DFT results

5-layer stack of WS2 in AbA CaC AbA BaB AcA stacking, stacking listed bottom to top, anions in uppercase | r²SCAN+rVV10 | spacing between the facing atomic planes of layers 1 and 2 (from the bottom) 3.129 Å | spacing between the facing atomic planes of layers 2 and 3 (from the bottom) 3.119 Å | spacing between the facing atomic planes of layers 3 and 4 (from the bottom) 3.127 Å | spacing between the facing atomic planes of layers 4 and 5 (from the bottom) 3.129 Å